{"formula": "hydroxylated monoclinic HfO2(-111) surface (2.3 terminal OH/nm², 2.3 bridging OH/nm²)", "case": "surface O atom (bonded to Hf, and to Hf of the adsorbate; accepting an H bond from O; 0.2 Å above the adsorbate-free surface's top heavy atom) beside the adsorbed product of the step (O)2Hf(NMe2)2* + H2O → (O)2Hf(NMe2)(OH)* + HNMe2 (earlier: Hf(NMe2)4 binds at O-H and loses NMe2 as HNMe2, then the grafted group loses NMe2 as HNMe2 to another O-H), 0.76 nm⁻² coverage", "xc": "r²SCAN+rVV10", "remark": "the product may have lower forms", "bonded O–Hf distance [Å]": 2.04, "O–Hf bond length to the adsorbate [Å]": 1.92, "H-to-acceptor distance in the hydrogen bond received from oxygen [Å]": 2.00}